Computed values

According to PBEsol ΔSCF on r2SCAN+rVV10 geometries, a surface Mo atom (bonded to 10 Mo, and to F of the adsorbate; level with the adsorbate-free surface's top heavy atom; one of 5 alike) beside the adsorbed product of the step WF6 → WF5* + F* on pristine molybdenum (110) substrate (areal coverage of 0.89 per square nanometer) (remark: its lab check passed, but had no case like this; the product may have lower forms) has a Mo 3d5/2 binding energy (referenced to the Fermi level, calibrated to one measured line) of 227.77 eV and a XPS chemical shift of Mo 3d5/2 from the substrate component of -0.12 eV.